First-principles data

Crystal & Symmetry & Case & Theory & Remark & Result \\
\hline
Sr$_{2}$PdZnAl$_{6}$ & R$\bar{3}$ & - & DFT-r2SCAN & - & density of states N(E) averaged over approximately E$_{F}$ ± 0.4 eV 0.255 states/eV per atom \\
Si$_{4}$C & R$\bar{3}$m & - & DFT-r2SCAN & - & density of states N(E) averaged over approximately E$_{F}$ ± 0.2 eV 0.110 states/eV per atom \\
Ta2Nb2Cr6CoNi & P2/m & - & DFT-PBEsol & - & density of states N(E) averaged over approximately E$_{F}$ ± 0.4 eV 1.254 states/eV per atom; energy relative to the composition-weighted average of TaNbCr$_{3}$Co and TaNbCr$_{3}$Ni in their P2/m forms -1.006 meV atom⁻¹ \\
RaPo$_{3}$ & P4/mbm & (100) face, slab thickness = 16.5 Å & BEEF-vdW & - & computed band gap 0.7 eV \\
Ru$_{2}$CoCu$_{2}$Al$_{5}$ & P4mm & Ni-for-Co substitution (Ni$_\text{Co}$), 1 of 4 replaced & DFT-PBEsol & doubtful & density of states N(E) averaged over approximately E$_{F}$ ± 0.4 eV 0.418 states/eV per atom; net spin magnetic moment per cell 0.830 μ_B \\
RbLi2InCl6 & R-3 & - & DFT-r2SCAN & doubtful & directional harmonic mean hole mass ⟨1/m$_{h}$*⟩⁻¹ 1.711 m₀ \\
MgSnF$_{6}$ & R$\bar{3}$ & (11$\bar{2}$0) face, slab thickness = 5.3 Å & r2SCAN+SOC & doubtful: it includes the strain energy of another functional's geometry & surface energy γ 0.6 J/m^2 \\
MgCu2GeSe4 & I-42m & - & PET-OMat-S (machine-learned potential) & - & volume per atom 23 Å³/atom \\
Sn$_{3}$GeSSe$_{7}$ & P3m1 & Bi-for-Se substitution (Bi$_\text{Se}$) (site 6 of 7), 1 of 21 replaced & r2SCAN+D3(BJ) & - & computed HOMO-LUMO gap 0.000 eV \\
CsRb3Cu2As2 & Pm & neutral Rb vacancy (next to 4 As, 2 Cs, 4 Cu and 5 Rb), 32-atom cell & TPSSh & - & computed maximum bandgap in the neighbourhood of the Fermi energy 1.228 eV; net spin magnetic moment per cell 1 μ_B; maximum spin magnetic moment on a single atom 0.067 μ_B \\
Ti$_{3}$Zn & Pm$\bar{3}$m & - & DFT-HSE06 & - & computed band gap 0.0 eV \\
BaCa$_{2}$Au$_{2}$ & Cmc2$_{1}$ & - & DFT-PBEsol & - & density of states N(E) averaged over approximately E$_{F}$ ± 0.4 eV 0.731 states/eV per atom \\
CrB-type SrGe & Cmcm & (001) surface, 18.6 Å film & DFT-HSE06 & - & density of states N(E) averaged over approximately E$_{F}$ ± 0.2 eV 0.156 states/eV per atom \\
Mn$_{4}$Co$_{3}$Ni & Fmm2 & - & MEAM (force field) & - & K$_{0}$ 170 GPa \\
stannite Cu$_{2}$CdSnS$_{4}$ & I$\bar{4}$2m & Ir-for-Sn substitution (Ir$_\text{Sn}$), 1 of 4 replaced & DFT-PBEsol & - & computed HOMO-LUMO gap 0.000 eV \\
NbMnAs & P$\bar{6}$2m & - & HSE12s & not the ground state & density of states N(E) averaged over approximately E$_{F}$ ± 0.2 eV 0.352 states/eV per atom; near-E$_{F}$ spin polarization -0.12 %; maximum spin magnetic moment on a single atom 3.933 μ_B \\
HfMnIrRh & F-43m & - & DFT-PBEsol & - & density of states N(E) averaged over approximately E$_{F}$ ± 0.4 eV 0.442 states/eV per atom; near-E$_{F}$ spin polarization -15.26 %; maximum spin magnetic moment on a single atom 3.878 μ_B \\
AuHS & Aem2 & sheet, 1 layer & HSE06+D3 & - & computed direct band gap 3.137 eV \\
Fe2Pd3Au & P4/mmm & (110) surface, 3.9 Å film & DFT-PBEsol & - & net magnetic moment μ 1.2 μB per atom \\
Y$_{2}$PtNiC & P4/mmm & neutral C vacancy (V$_\text{C}$), calculated in a cell of 30 atoms & DFT (LDA) & - & density of states N(E) averaged over approximately E$_{F}$ ± 0.4 eV 0.566 states/eV per atom \\
VMo2 & Cmcm & (010) surface, 19.5 Å film & DFT-r2SCAN & - & work function Φ 4.6 eV \\
Pt2S3Se & - & Sb substituting for S (site 3 of 3) in a sheet, 1 in 18 & DFT-PBEsol & - & substitution energy 1.3 eV \\
FeGa$_{5}$ & I4/mcm & - & DFT-r2SCAN & - & density of states N(E) averaged over approximately E$_{F}$ ± 0.4 eV 0.417 states/eV per atom; near-E$_{F}$ spin polarization -31.43 %; maximum spin magnetic moment on a single atom 1.697 μ_B \\
Au$_{2}$Ag$_{3}$ & Fdd2 & (100) face, slab thickness = 9.7 Å & HSEsol & - & work function Φ 4.8 eV \\